Bi₄F₁₅ [R-3c, no. 167] was studied in DFT (r2SCAN), where its compression modulus equals 54 GPa.

Within DFT (r2SCAN), CuIn₃Mg₄ [P4/mmm, no. 123] is found to have a compression modulus of 52 GPa.

Within r2SCAN+rVV10, Ba₂O₂Sb₂Se₃ [C2/m, no. 12] is found to have a compression modulus of 41 GPa.

Within DFT (r2SCAN), AgCu₂GaS₄ [I-42m, no. 121] is found to have a compression modulus of 80 GPa.

Rh₆SiSn₃Sr [P-6m2, no. 187] was studied in DFT (r2SCAN), where its compression modulus equals 157 GPa.

Within DFT (r2SCAN), CHfNbS [P-6m2, no. 187] is found to have a compression modulus of 194 GPa.

Ba2MgZn5 [P1] was studied in DFT (r2SCAN), where its compression modulus equals 33 GPa.

Nb₂O₁₄S₃ [Pna2₁, no. 33] was studied in DFT (r2SCAN), where its compression modulus equals 41 GPa.

Within DFT (r2SCAN), Cu₂La₃Zn₄ [C2/m, no. 12] is found to have a compression modulus of 63 GPa.

Within r2SCAN+rVV10, Al₄Br₄La₅ [I4/mcm, no. 140] is found to have a compression modulus of 53 GPa.

Within DFT (r2SCAN), Al₃CuY₂Zn₄ [P-4m2, no. 115] is found to have a compression modulus of 87 GPa.

Within DFT (r2SCAN), GaIrRhTa [I-4m2, no. 119] is found to have a compression modulus of 260 GPa.